Ti2AlN in P63/mmc, no. 194, O hopping between interstitial positions, in the fastest direction, within the (001) plane, under 1 bar each of H2O and H2, as if the solution stayed dilute and no compound formed
functional: PBEsol + harmonic transition-state theory on rescaled r2SCAN geometries and vibrations
remark: not checked against measurements; one saddle of the network is mostly a move of host atoms, with an assumed prefactor; beyond the dilute limit, so only a formal value
log10 P (permeability in atoms/m/s, T = 100 °C): 14.1
log10 P (permeability in atoms/m/s, T = 400 °C): 16.9
log10 P (permeability in atoms/m/s, T = 800 °C): 18.4

(001) slab in vacuum with 3 cation layers cleaved from bulk θ-Al2O3 (space group C2/m), indexed on a 11.8 × 2.9 × 5.6 Å cell, bare
functional: LDA on r2SCAN+rVV10 geometries
remark: not checked against measurements; it may have no barrier to the lower form; only metastable
surface energy (mean of both faces): 2.17 J/m²
E − E_bulk (α, corundum, R-3c): 898.3 meV per cation
magnitude of the vacuum potential step across the slab: 0.59 eV

Ga-Zn-O in the amorphous phase (Ga:Zn at. ratio 1:2), O atom (bonded to 2 Ga and 2 Zn; 2.65 Å from the defect) at interstitial H (charge -1; as H on metal; nearest metals Zn at 1.6 Å, Zn at 1.7 Å, Zn at 2.3 Å, Zn at 2.5 Å and Ga at 2.9 Å)
functional: r2SCAN
remark: such values missed their lab check; a learned potential made the glass; usually not the lowest form at this charge; the sign means little, as η is near 1
¹⁷O NMR quadrupolar coupling parameter C_Q: 3.73 MHz
EFG tensor asymmetry: 0.95

BAs in F-43m, no. 216, under a constant hydrostatic pressure of 4 GPa, in tension along [111], other stresses relaxed, stress and strain counted from the hydrostatic state
functional: r2SCAN
strain enthalpy at 15% tensile strain: 252.9 meV/atom
strain enthalpy at 17.5% tensile strain: 319.5 meV/atom
strain enthalpy at 20% tensile strain: 381.2 meV/atom

titanium adatom on aluminum (100)
functional: PBEsol
remark: the same calculation in r2SCAN+rVV10 missed its lab check on barriers; functionals disagree on its spin
E_d (hopping, easiest direction): 0.794 eV
activation barrier for atomic exchange between the adatom and the surface layer: 0.194 eV

trigonal YOF, Y-site Re (ReY)
functional: r2SCAN
remark: this charge state isn't settled
shortest Re–O bond length, q = +1: 2.00 Å
rhenium displacement from the lattice site in the +1 charge state: 0.25 Å

amorphous mixed oxide of indium, gallium and zinc in the atomic proportions 2:1:3, O atom (bonded to 3 In and 1 Ga; to 2 In, 1 Ga and 1 Zn without the defect; 2.17 Å from the defect) at an O vacancy holding one H (charge -1; as H on metal; the missing O was bonded to 2 In and 1 Ga; nearest metals Ga at 2.0 Å, In at 2.4 Å, In at 2.4 Å, Zn at 3.1 Å and Ga at 3.1 Å)
functional: HSE06 on r2SCAN geometries
remark: such values missed their lab check; a learned potential made the glass; it may ionize in a larger cell; metals trap two of the electrons, and in HSE06 such forms are almost never as stable as charge +1; includes a lasting rearrangement of the glass
¹⁷O NMR quadrupolar coupling parameter C_Q: -2.38 MHz

α-cristobalite SiO2(101) bearing 4.9 Si-H bonds per nm², reacted acetic acid (turned into C2H5O2 (with H from the slab, on Si)), coverage 0.61 per nm²
functional: r2SCAN on r2SCAN+rVV10 geometries
remark: other products may be lower
adsorption-induced vacuum level shift ΔE_vac (relative to the surface without adsorbate): -0.19 eV

Ga-Zn-O in the amorphous phase (Ga:Zn at. ratio 5:1), Ga atom (neighbours O at 1.79, 1.81, 1.84 and 1.88 Å; nearest metal Ga at 2.71 Å), defect-free, quenched sample 8
functional: r2SCAN
remark: not checked against measurements; a learned potential made the glass
initial-state gallium 1s core-electron binding energy minus its mean value in the film without defects: -0.34 eV

the aqueous cleavage of the In-N bond of In(NH2)2(NH3)-NHIn(NH2)2(NH3) (a cluster model of InN) by HCl, 3 further explicit waters, etchant at 1 mol/L, its parts already together, a path on which the metal first binds the new group
functional: PBE0-D3(BJ)/SMD//B3LYP-D4
remark: this method missed its lab check; includes the metal's uptake of water; the metal may hold too few waters; forms with a further bridge, which can be much lower, were left out
complexation free energy at 25 °C (reactant complex minus separated reactants): -275.6 kJ mol⁻¹
activation free energy from the separated reactants to the first transition state (In–Cl bond formation) at 25 °C: -250.4 kJ mol⁻¹
G(intermediate) − G(separated reactants) at 25 °C (bond intact, new non-aqua ligand on the metal): -257.2 kJ mol⁻¹
Gibbs energy at 25 °C of the second transition state, where the indium–nitrogen bond breaks, referenced to infinitely separated reactants: -206.9 kJ mol⁻¹
ΔG(separated reactants → product complex) at 25 °C: -237.7 kJ mol⁻¹

Be-doped layered hexagonal ZnO (25% of cation sites, layers held flat), clamped to the wurtzite phase's (0001) plane at -1% biaxial strain, one quasi-random Zn36Be12O48 cell
functional: r2SCAN+rVV10
average QTAIM atomic charge of Zn: 1.30 e
average QTAIM atomic charge of Be: 1.75 e
average QTAIM atomic charge of O: -1.41 e

Ta monomer at an A step (square microfacet) on Re(0001)
functional: RPBE
remark: the same calculation in r2SCAN+rVV10 missed its lab check on metal adatoms
E_ad at the lower side of the step edge (isolated-atom reference, negative = stable): -7.806 eV

Si–O bond cleavage in SiF3-OHf(OH)3 (hafnium silicate cluster model) by HF2⁻ in aqueous solution, 3 further explicit waters, etchant at 1 mol/L, associative path
functional: ωB97M-V/C-PCM//B3LYP-D4
remark: this method missed its lab check; the metal has fewer neighbors than in many solids, so may react far more easily than its film; the metal may hold too few waters; forms with a further bridge, which can be much lower, were left out
largest free energy barrier at 25 °C measured from the reactants or any preceding minimum: 49.8 kJ mol⁻¹
log₁₀(k_TST/s⁻¹) per bond (25 °C, [etchant] = 1 M): 4.1

Ta4N5 in I4/m, no. 87, Li hopping between interstitial positions
functional: RPBE on r2SCAN geometries
remark: not checked against measurements; the whole cell distorts, so it may depend on the cell's size; a lower path may be missing
diffusion barrier along [001]: 5.09 eV
upper bound on the 3D migration barrier: 5.19 eV
highest saddle-point energy along the Li diffusion path relative to bulk Li: 4.17 eV

vapor-phase conversion of HfCl4 to Hf(N(CH3)2)Cl3 by protonolysis with HN(CH3)2 (byproduct HCl)
functional: transition-state theory with Eckart tunneling on r2SCAN-D4//ωB97X-D3(BJ)
remark: the same calculation in ωB97M-V missed its lab check on rates
decadic logarithm of the reaction rate constant in cm³ per molecule per second at 100 °C in the high-pressure limit: -21.4
decadic logarithm of the reaction rate constant in cm³ per molecule per second at 200 °C in the high-pressure limit: -19.7
decadic logarithm of the reaction rate constant in cm³ per molecule per second at 300 °C in the high-pressure limit: -18.6
decadic logarithm of the reaction rate constant in cm³ per molecule per second at 400 °C in the high-pressure limit: -17.8

an SnS-type monolayer of SnSiSSe (Si and Se above, Sn and S below), relaxed from a polar start
functional: LDA
remark: not checked against measurements; another form is lower than the polar one
lattice parameter in the armchair direction: 4.086 Å
lattice parameter in the zigzag direction: 3.876 Å
thickness d (outermost atomic plane to outermost atomic plane): 2.65 Å
off-center displacement of the metal ions along the armchair axis: 0.281 Å
in-plane 2D polarization: 308 pC/m
electrostatic potential difference (top vacuum minus bottom vacuum): -0.814 V